{"compound": "clean Ge(111)-2×2 adatom surface", "system": "reaction SiCl4(g) → SiCl3* + Cl* (dissociative adsorption; SiCl3 goes to the Ge rest atom and Cl to the Ge adatom) at an adatom and the nearest rest atom (bare Ge and bare Ge), 1.66 nm² slab cell", "method": "r²SCAN+rVV10", "length of the new Si-Ge bond in the product [Å]": 2.38, "length of the new Cl-Ge bond in the product [Å]": 2.19}